Simulation summary

SrPtO3 in #63
functional: r2SCAN+D3(BJ)
calculated minimum direct energy gap: 1.435 eV

Ga2AlP3 in #119, +0.75% isotropic strain within the (001) plane
functional: DSH
calculated minimum direct energy gap: 2.522 eV